Within PBE0-D3(BJ), the gas-phase reaction SnF2(OH)2 → SnF2(OH) + OH (remark: not checked against measurements) is found to have a bond dissociation enthalpy at 298 K of 347.5 kJ/mol and a reaction entropy at 298 K and 1 bar of 157 J/(mol K).
The reaction Si4H10(g) → Si2H5* + Si2H5* (dissociative adsorption) at the two atoms of one dimer (bare Si and bare Si) on otherwise chlorine-covered silicon (001)-(2×1) surface (2.36 nm² supercell) was studied in rev-vdW-DF2//r²SCAN+rVV10 (remark: not checked against measurements), where its adsorption energy before reaction (negative if bound) equals -0.84 eV and its reaction energy (from the separated reactants to the product) equals -2.48 eV.